WTeSe (P63mc) / HSE06 / calculated Eg^dir: 1.70 eV